{"formula": "NbSSe4Te3W3", "case": "sheet", "xc": "SevenNet-l3i5 (machine-learned potential)", "mixing energy relative to isostructural NbW3S4Se4 and NbW3Te4Se4 sheets [meV atom⁻¹]": 7.426}